Calculated properties

## C12H12O3 (P-1, triclinic)
r2SCAN+rVV10 results
E_f: -0.23 eV atom⁻¹

## BaHfAu2Ga2 (P-6m2)
r2SCAN results
E_f: -0.67 eV atom⁻¹